Formula, Case, Method, Remark, Isotropic ¹¹⁵In hyperfine coupling [MHz], Principal ¹¹⁵In hyperfine value (smallest in size) [MHz], Principal ¹¹⁵In hyperfine value (middle in size) [MHz], Principal ¹¹⁵In hyperfine value (largest in size) [MHz]
"amorphous mixed oxide of indium, gallium and zinc in the atomic proportions 2:1:1", "In atom (neighbours O at 2.11, 2.16, 2.21, 2.24, 2.27 and 2.30 Å; nearest metal Zn at 3.17 Å; 4.74 Å from the defect) at an O vacancy holding one H (charge 0; as H on metal; the missing O was bonded to 3 In and 1 Zn; nearest metals In at 1.8 Å, Zn at 2.1 Å, In at 2.2 Å, In at 2.4 Å and Ga at 3.3 Å)", r²SCAN, not checked against measurements; a learned potential made the glass; it may ionize in a larger cell; this method's Ga and In couplings were 30 to 70% too small in two measured radicals; the isotropic part lacks core polarization; this form is never the stable one in HSE06, 57.9, 57.3, 57.9, 58.5
amorphous InGaZnO4 of low density (5.53 g/cm³), "In atom (neighbours O at 2.11, 2.11, 2.22, 2.23 and 2.26 Å; nearest metal Ga at 2.95 Å; 2.41 Å from the defect) at an O vacancy (charge +1; the missing O was bonded to 2 In and 1 Ga; nearest metals Ga at 1.8 Å, In at 2.4 Å, In at 3.0 Å, Zn at 3.1 Å and In at 3.4 Å)", HSE06 on r2SCAN geometries, not checked against measurements; a learned potential made the glass; it may ionize in a larger cell; this method's Ga and In couplings were 30 to 70% too small in two measured radicals; the isotropic part lacks core polarization; this form is never the stable one in HSE06, 227, 221, 222, 238
"amorphous mixed oxide of indium, gallium and zinc in the atomic proportions 1:1:4", "In atom (neighbours O at 2.10, 2.12, 2.14, 2.24, 2.46 and 2.50 Å; nearest metal Zn at 3.05 Å; 4.4 Å from the defect) at an O vacancy (charge +1; the missing O was bonded to 1 In and 2 Zn; nearest metals Zn at 1.6 Å, Zn at 1.7 Å, Zn at 2.7 Å, In at 3.0 Å and In at 3.1 Å)", HSE06 on r2SCAN geometries, not checked against measurements; a learned potential made the glass; it may ionize in a larger cell; this method's Ga and In couplings were 30 to 70% too small in two measured radicals; the isotropic part lacks core polarization; this form is never the stable one in HSE06, 39.8, 38.7, 39.2, 41.4
"amorphous mixed oxide of indium, gallium and zinc in the atomic proportions 2:1:2", "In atom (neighbours O at 2.04, 2.21, 2.23, 2.30 and 2.35 Å; H at 1.93 Å; nearest metal Ga at 3.00 Å; 1.93 Å from the defect) at an O vacancy holding one H (charge 0; as H on metal; the missing O was bonded to 3 In and 1 Ga; nearest metals Ga at 1.8 Å, In at 2.4 Å, In at 2.5 Å, In at 2.6 Å and Ga at 3.4 Å)", HSE06 on r2SCAN geometries, not checked against measurements; a learned potential made the glass; it may ionize in a larger cell; this method's Ga and In couplings were 30 to 70% too small in two measured radicals; the isotropic part lacks core polarization; this form is never the stable one in HSE06, 95.0, 87.0, 88.0, 111
"amorphous mixed oxide of indium, gallium and zinc in the atomic proportions 3:2:1", "In atom (neighbours O at 2.09, 2.18, 2.22, 2.22, 2.22 and 2.41 Å; nearest metal Ga at 3.26 Å; 6.27 Å from the defect) at an O vacancy holding one H (charge 0; as H on metal; the missing O was bonded to 1 In, 1 Ga and 1 Zn; nearest metals Zn at 1.9 Å, Ga at 1.9 Å, In at 2.2 Å, Ga at 3.3 Å and Ga at 3.8 Å)", LAK on r2SCAN geometries, not checked against measurements; a learned potential made the glass; the isotropic part lacks core polarization; this form is never the stable one in HSE06, 89.0, 86.0, 86.0, 96.0
amorphous In-Ga-Zn oxide (In:Ga:Zn = 1:1:2), "In atom (neighbours O at 2.09, 2.10, 2.13, 2.25, 2.33 and 2.56 Å; nearest metal Zn at 3.21 Å; 3.46 Å from the defect) at interstitial H (charge 0; as H on metal; nearest metals Zn at 1.6 Å, Zn at 2.1 Å, Zn at 2.8 Å, Zn at 3.2 Å and In at 3.3 Å)", r²SCAN, a learned potential made the glass; the structure isn't a minimum in HSE06; this method's Ga and In couplings were 30 to 70% too small in two measured radicals; the isotropic part lacks core polarization; this form is never the stable one in HSE06, -21.6, -21.3, -21.7, -22.0
amorphous indium-zinc oxide (1:3 In:Zn), "In atom (neighbours O at 2.04, 2.07, 2.08 and 2.10 Å; nearest metal Zn at 3.10 Å; 2.45 Å from the defect) at an O vacancy (charge +1; the missing O was bonded to 2 In and 2 Zn; nearest metals Zn at 1.8 Å, Zn at 2.3 Å, In at 2.4 Å, In at 2.6 Å and Zn at 2.8 Å)", HSE06 on r2SCAN geometries, not checked against measurements; a learned potential made the glass; it may ionize in a larger cell; this method's Ga and In couplings were 30 to 70% too small in two measured radicals; the isotropic part lacks core polarization; this form is never the stable one in HSE06, 185, 179, 180, 194
amorphous indium-gallium oxide (3:1 In:Ga), "In atom (neighbours O at 2.14, 2.19, 2.21, 2.25 and 2.34 Å; nearest metal Ga at 3.04 Å; 2.11 Å from the defect) at an O vacancy (charge +1; the missing O was bonded to 1 In and 2 Ga; nearest metals Ga at 1.7 Å, In at 2.1 Å, Ga at 2.4 Å, Ga at 2.7 Å and Ga at 3.5 Å)", HSE06 on r2SCAN geometries, not checked against measurements; a learned potential made the glass; this method's Ga and In couplings were 30 to 70% too small in two measured radicals; the isotropic part lacks core polarization; this form is never the stable one in HSE06, 1343, 1293, 1295, 1442
"amorphous mixed oxide of indium, gallium and zinc in the atomic proportions 1:3:6", "In atom (neighbours O at 2.11, 2.13, 2.14, 2.15 and 2.24 Å; nearest metal Zn at 3.23 Å; 5.23 Å from the defect) at an O vacancy (charge +1; the missing O was bonded to 2 Ga and 2 Zn; nearest metals Ga at 1.9 Å, Zn at 2.4 Å, Zn at 2.4 Å, Ga at 2.7 Å and Ga at 3.5 Å)", HSE06 on r2SCAN geometries, not checked against measurements; a learned potential made the glass; this method's Ga and In couplings were 30 to 70% too small in two measured radicals; the isotropic part lacks core polarization; this form is never the stable one in HSE06, 21.8, 20.9, 21.1, 23.4
"amorphous mixed oxide of indium, gallium and zinc in the atomic proportions 2:1:3", "In atom (neighbours O at 2.03, 2.15, 2.16, 2.16 and 2.30 Å; nearest metal Ga at 3.08 Å; 6.15 Å from the defect) at an O vacancy (charge +1; the missing O was bonded to 3 In and 1 Zn; nearest metals In at 2.3 Å, In at 2.4 Å, Zn at 2.5 Å, In at 2.8 Å and Ga at 3.0 Å)", LAK on r2SCAN geometries, not checked against measurements; a learned potential made the glass; the isotropic part lacks core polarization; this form is never the stable one in HSE06, 25.3, 24.5, 25.5, 25.9
"amorphous mixed oxide of indium, gallium and zinc in the atomic proportions 4:1:1", "In atom (neighbours O at 2.10, 2.12, 2.12, 2.26 and 2.32 Å; nearest metal In at 3.17 Å; 2.23 Å from the defect) with the most spin in its sphere at an O vacancy (charge +1; the missing O was bonded to 4 In; nearest metals In at 2.2 Å, In at 2.2 Å, In at 2.3 Å, In at 2.7 Å and In at 3.8 Å)", HSE06 on r2SCAN geometries, not checked against measurements; a learned potential made the glass; it may ionize in a larger cell; this method's Ga and In couplings were 30 to 70% too small in two measured radicals; the isotropic part lacks core polarization; this form is never the stable one in HSE06, 1710, 1670, 1674, 1787
"amorphous mixed oxide of indium, gallium and zinc in the atomic proportions 5:1:6", "In atom (neighbours O at 2.15, 2.15, 2.17, 2.20, 2.20 and 2.31 Å; nearest metal In at 3.13 Å; 5.35 Å from the defect) at an O vacancy (charge +1; the missing O was bonded to 1 In and 2 Zn; nearest metals Zn at 1.9 Å, Zn at 1.9 Å, In at 2.3 Å, Zn at 2.8 Å and Zn at 3.1 Å)", HSE06 on r2SCAN geometries, not checked against measurements; a learned potential made the glass; it may ionize in a larger cell; this method's Ga and In couplings were 30 to 70% too small in two measured radicals; the isotropic part lacks core polarization; this form is never the stable one in HSE06, 100, 97.0, 98.0, 104